{"formula": "T2-MgAl2C2", "case": "ε_biax = +0.8% in the (11-20) plane", "xc": "PBE+D3(BJ)", "remark": "doubtful", "hole effective mass (harmonic mean over directions) [m_e]": 0.629}
{"formula": "NaN3", "sg": "R-3m", "case": "+2% uniaxial strain along [11-20]", "xc": "PBEsol+D3(BJ)", "remark": "doubtful: the cells may differ in a second way, such as a distortion that only some of them made, so their differences needn't come from the stated change", "hole effective mass (harmonic mean over directions) [m_e]": 2.507}
{"formula": "half-Heusler TiNiGe", "sg": "F-43m, cubic", "xc": "GGA-PBEsol", "hole effective mass (harmonic mean over directions) [m_e]": 0.878, "shear modulus (VRH average) [GPa]": 90.43, "aggregate Young's modulus Y (VRH) [GPa]": 228.3, "C11 [GPa]": 263.9, "C12 [GPa]": 108.3}
{"formula": "cubic SrF2", "sg": "Fm-3m", "case": "+1.5% biaxial strain in the (110) plane, other dimensions held", "xc": "vdW-DF-cx", "remark": "doubtful", "hole effective mass (harmonic mean over directions) [m_e]": 2.181}
{"formula": "SrMg2N2", "sg": "P-3m1, trigonal", "case": "at the lattice parameters of CaMg2N2", "xc": "r²SCAN", "hole effective mass (harmonic mean over directions) [m_e]": 0.532}
{"formula": "zinc-blende AlP", "sg": "F-43m", "case": "+0.5% biaxial strain in the (001) plane", "xc": "GGA-PBE", "hole effective mass (harmonic mean over directions) [m_e]": 0.351}
{"formula": "dolomite CaMgC2O6", "sg": "R-3, rhombohedral", "xc": "GGA-PBE", "remark": "doubtful", "hole effective mass (harmonic mean over directions) [m_e]": 4.232}
{"formula": "ordered Ga0.75Al0.25P", "sg": "P-43m, cubic", "xc": "DFT-LDA", "hole effective mass (harmonic mean over directions) [m_e]": 0.243}
{"formula": "ordered Rb0.5Li0.5I", "sg": "P4/mmm, tetragonal", "xc": "GGA-PBEsol", "hole effective mass (harmonic mean over directions) [m_e]": 0.837, "shear modulus (VRH average) [GPa]": 6.75, "aggregate Young's modulus Y (VRH) [GPa]": 17.49, "maximum zone-centre vibrational frequency of the computational cell [1/cm]": 123.2, "VRH Poisson's ratio": 0.294, "polycrystalline longitudinal sound velocity [km/s]": 2.531}
{"formula": "cadmium(II) telluride", "case": "ε_biax = +1.5% in the (001) plane", "xc": "mBJ", "hole effective mass (harmonic mean over directions) [m_e]": 0.298, "observed": "unstrained CdTe (F-43m): hole mass 0.72 m_e"}
{"formula": "3C-carborundum", "sg": "F-43m, cubic", "case": "+1% [001] uniaxial strain", "xc": "GGA-PBEsol", "hole effective mass (harmonic mean over directions) [m_e]": 0.491, "shear modulus (VRH average) [GPa]": 186.1, "aggregate Young's modulus Y (VRH) [GPa]": 434.6, "strain energy [meV atom⁻¹]": 0.991, "σ_uniaxial (tensile > 0) [GPa]": 3.238, "observed": "unstrained SiC (3C, F-43m): hole mass 0.45 m_e; unstrained SiC (F-43m): Young's modulus 450 GPa (polycrystal, CVD, average of commercial grades); unstrained SiC (β, cubic, F-43m): shear modulus 168.3 GPa"}
{"formula": "beryllium tungstate", "sg": "F-43m, cubic", "xc": "GGA-PBEsol", "remark": "doubtful", "hole effective mass (harmonic mean over directions) [m_e]": 2.251}
{"formula": "ZnGeN2", "sg": "R-3m", "xc": "PBEsol+D3", "hole effective mass (harmonic mean over directions) [m_e]": 0.613}
{"formula": "GaB2P3", "sg": "I-4m2, tetragonal", "xc": "MS2", "hole effective mass (harmonic mean over directions) [m_e]": 0.289}
{"formula": "GaAl2P2As", "sg": "P3m1, trigonal", "case": "ε_biax = +3% in the (0001) plane", "xc": "GLLB-SC", "hole effective mass (harmonic mean over directions) [m_e]": 0.306}
{"formula": "ilmenite-type magnesium metasilicate", "case": "under an applied pressure of 9 GPa", "xc": "GGA-PBEsol", "remark": "doubtful", "hole effective mass (harmonic mean over directions) [m_e]": 2.340}
{"formula": "germanium carbide", "sg": "R-3m, rhombohedral", "case": "+2% [1-100] uniaxial strain", "xc": "GGA-PBEsol", "hole effective mass (harmonic mean over directions) [m_e]": 0.297, "strain energy [meV atom⁻¹]": 5.009, "σ_uniaxial (tensile > 0) [GPa]": 6.989}
{"formula": "antifluorite dilithium telluride", "case": "+2.4% [111] uniaxial strain", "xc": "vdW-DF", "hole effective mass (harmonic mean over directions) [m_e]": 0.541, "strain energy [meV atom⁻¹]": 2.240, "σ_uniaxial (tensile > 0) [GPa]": 1.013}
{"formula": "AlB2N2P", "sg": "I-4m2, tetragonal", "case": "ε_biax = +1.2% in the (001) plane", "xc": "r²SCAN", "hole effective mass (harmonic mean over directions) [m_e]": 0.391}
{"formula": "rutile-type silicon dioxide", "case": "-3.6% [110] uniaxial strain", "xc": "DFT-LDA", "hole effective mass (harmonic mean over directions) [m_e]": 1.168}
{"formula": "K3P", "sg": "Fm-3m", "xc": "r²SCAN", "remark": "doubtful", "hole effective mass (harmonic mean over directions) [m_e]": 1.297}
{"formula": "ordered In0.5Al0.5P", "sg": "P3m1, trigonal", "case": "ε_biax = -1.5% in the (0001) plane", "xc": "GGA-PBEsol", "hole effective mass (harmonic mean over directions) [m_e]": 0.295, "shear modulus (VRH average) [GPa]": 37.14, "aggregate Young's modulus Y (VRH) [GPa]": 96.92, "C11 [GPa]": 136.8, "C12 [GPa]": 61.28}
{"formula": "B2AsSb", "sg": "R3m, rhombohedral", "case": "-0.75% [0001] uniaxial strain", "xc": "GGA-PBEsol", "hole effective mass (harmonic mean over directions) [m_e]": 0.222, "shear modulus (VRH average) [GPa]": 102.1, "aggregate Young's modulus Y (VRH) [GPa]": 239.2, "C11 [GPa]": 262.3, "C12 [GPa]": 51.68}
{"formula": "alpha-GeTe", "sg": "R3m", "case": "+1% biaxial strain in the (0001) plane", "xc": "r²SCAN", "hole effective mass (harmonic mean over directions) [m_e]": 0.199, "strain energy [meV atom⁻¹]": 1.527, "average of the two in-plane principal stresses (tension taken as positive) [GPa]": 0.928, "observed": "GeTe (R3m): hole mass 0.3 m_e (2e+20 carriers per cm³, density-of-states)"}